Simulation summary

[r²SCAN+rVV10] monolayer BiBrTe stacked on monolayer tin disulfide: binding energy per unit area = 11.81 meV Å⁻², interlayer spacing = 3.604 Å, interface dipole = -0.055 eV